## LiAg2PSe4 in I-42m
PBEsol results
electron effective mass m*: 0.15 m0

## MgAgCl3 (magnesium silver chloride) in P21/m
r²SCAN results
electron effective mass m*: 0.40 m0

## RaCa2As2 (radium calcium arsenide) in P-3m1
HISS+SOC results
electron effective mass m*: 0.53 m0

## SrSn2Te3 (strontium tin telluride) in Immm
r²SCAN+SOC results
remark: doubtful
electron effective mass m*: 0.13 m0

## La2ScAlO6 in R-3
r²SCAN results
remark: doubtful
electron effective mass m*: 2.66 m0

## Ga2SiSe in I-42d
HISS results
electron effective mass m*: 0.20 m0

## LuScS2Br2 in Pmm2, free-standing 2D crystal, 1-layer-thick film
MS-B86bl results
electron effective mass m*: 1.03 m0

## RbInSe2 in C2/m
r²SCAN results
electron effective mass m*: 0.16 m0

## CdHgMg4S4Se2 in Pm
r²SCAN results
electron effective mass m*: 0.19 m0

## Cd6Zn6S9TeSe2 in P31m
r²SCAN results
electron effective mass m*: 0.16 m0

## K2AgCoH6 (potassium silver cobalt hydride) in P-3m1
HLE17 results
electron effective mass m*: 0.97 m0

## HgPF6Br in P1, sheet, 1 layer
rVV10 results
electron effective mass m*: 0.52 m0